Computed values

We ran LDA on the (11-20) Ge3C surface (#187) (5.4 Å film) and found that its electron work function is 4.73 eV. We ran HSE06@PBE on scheelite-type CaWO4 and found that its calculated minimum direct band gap is 5.848 eV. When MgZnAl4O8 (#216) is calculated with PBE, the bulk modulus B is 186 GPa. When a neutral carbon-on-germanium antisite (C_Ge) (site 1 of 2) in Si3CGe2 (#156) (24-atom cell) is calculated with r²SCAN, the electronic DOS in a window of about ±0.4 eV centered on the Fermi energy is 0.105 states/eV per atom. When a neutral Al vacancy in Ga3AlP3As (P3m1) (32-atom cell, from the pure elements) is calculated with MACE-MPA-0 (machine-learned potential), the formation enthalpy is 3.78 eV. We ran PBEsol on GaBP2 (P3m1) (remark: doubtful) and found that its static dielectric constant κ is 11.2. When the (001) surface of FeTi2S4 (C2/m) (15.2 Å film) is calculated with r²SCAN, the calculated Eg is 0.00 eV. When a 2D form of VSSe is calculated with PW91 (remark: doubtful), the total magnetic moment per atom is 0.22 μ_B/atom. We ran PBE+D3(BJ) on a neutral nitrogen monovacancy (V_N) in InN (#216) (32-atom cell, In-rich) (remark: doubtful: it includes the strain energy of another functional's geometry) and found that its formation enthalpy is 1.46 eV. We ran PBE+D3(BJ) on RbO3 (I4/mcm) (remark: doubtful: it includes the strain energy of another functional's geometry) and found that its enthalpy of formation is -0.63 eV/atom. We ran HSE06@PBE on the (10-10) surface of InGaAl2O6 (P-3m1) (8.2 Å film) and found that its calculated Eg is 3.32 eV. When the (001) surface of orthorhombic NaTaO3 (Pnma) (11.1 Å film) is calculated with PET-OMAD-S (machine-learned potential), the surface energy γ is 1.11 J/m2. We ran PBEsol on a neutral cobalt-on-zinc antisite (Co_Zn) (site 1 of 3) in Co2Zn11 (#217) (26-atom cell, Zn-rich) and found that its formation enthalpy is 0.82 eV. We ran PBE+D3(BJ) on a sheet of O1-CoO2 (P-3m1) (3 layers) and found that its avg. NN distance rNN is 1.877 Å, its separation of the outermost nuclei along the surface normal is 10.76 Å and its average interlayer spacing is 4.436 Å. When the (111) surface of L12 Ag3Au (Pm-3m) (7.0 Å film) is calculated with PBEsol (remark: doubtful), the electronic DOS in a window of about ±0.2 eV centered on the Fermi energy is 0.473 states/eV per atom. We ran PBE on Te2MoO9 (#164) and found that its ρ is 5.009 g/cm^3, its avg. NN distance rNN is 1.896 Å, its lattice parameter a is 5.370 Å, its cell parameter along the c axis is 6.572 Å and its average distance between Te and its 6 nearest neighbours is 1.900 Å. We ran LDA on a neutral phosphorus monovacancy (V_P) in BPS4 (#23) (under +2.4% of biaxial strain in the (001) plane, 36-atom cell, from the pure elements) (remark: doubtful: it includes the strain energy of another functional's geometry) and found that its formation enthalpy is 2.81 eV. When the (110) NbCo2Al surface (#123) (5.9 Å film) is calculated with PBEsol, the electron work function is 4.14 eV. We ran PBE0@PBE on the (001) AlTaO4 surface (#12) (6.2 Å film) and found that its calculated Eg is 6.89 eV. We ran MACE-MPA-0+D3(BJ) (machine-learned potential) on beta-InGaO3 and found that its enthalpy of formation is -1.95 eV/atom. When ZrTiN2O (#9) is calculated with PBE, the atomic volume is 11.8 A^3/atom. We ran r2SCAN0 on Te substituting for I in KI (Immm) (under -2.25% of biaxial strain in the (110) plane, 1 in 16) and found that its calculated largest Eg near the Fermi energy is 2.870 eV, its calculated HOMO-LUMO energy gap ΔEHL is 2.411 eV, its total spin magnetic moment of the cell is 1 μB and its highest spin moment of any atom is 0.482 μB. In experiments on undoped KI (rocksalt, Fm-3m), the band gap is 6.0 eV. We ran PBE+D3(BJ) on an arsenic-for-sulfur substitution (As_S) in HfSTe (#156) (1 in 9) and found that its substitution energy is 1.85 eV. We ran r²SCAN on the (010) TaVO5 surface (#11) (5.6 Å film) and found that its ionisation energy is 7.25 eV. We ran r²SCAN on a silver-for-zinc substitution (Ag_Zn) (site 1 of 2) in Pb2ZnO3 (#99) (1 in 4) (remark: doubtful: it includes the strain energy of another functional's geometry) and found that its substitution energy is 2.30 eV. When Mg3BeO4 (#8) is calculated with PBE, the me* is 0.37 mₑ. We ran PBEsol on a neutral Au vacancy (next to 9 Au and 3 Sn) in Au5Sn (R32) (24-atom cell) (remark: doubtful) and found that its electronic DOS in a window of about ±0.4 eV centered on the Fermi energy is 0.306 states/eV per atom. We ran PBE on Si4SnGe3 (#221) and found that its ρ is 4.841 g/cm^3, its avg. NN distance rNN is 2.680 Å, its lattice parameter a is 5.360 Å, its average distance between Sn and its 6 nearest neighbours is 2.680 Å and its average distance between Ge and its 6 nearest neighbours is 2.680 Å. When Fe2Pt3Ni3 (P4mm) is calculated with r²SCAN, the electronic DOS in a window of about ±0.4 eV centered on the Fermi energy is 0.656 states/eV per atom, the spin polarisation of the electronic states near the Fermi level is -51.63 % and the highest spin moment of any atom is 3.354 μB. When S substituting for N (site 2 of 2) in ScAl5N6 (C2/m) (1 in 18) is calculated with rSCAN (remark: doubtful: it includes the strain energy of another functional's geometry), the substitution energy is 5.36 eV. When the (11-20) 2H-GaP surface (9.6 Å film) is calculated with PBE+D3(BJ), the ionisation energy is 5.45 eV. In the lab, GaP (F-43m) shows an ionisation energy of 6 eV (approximate). We ran PBEsol on a neutral zinc monovacancy (V_Zn) in ZnNi3O4 (#166) (32-atom cell) and found that its average outward movement of the atoms coordinating the defect site is 0.054 Å and its maximum displacement of a host atom from its unrelaxed position is 0.118 Å.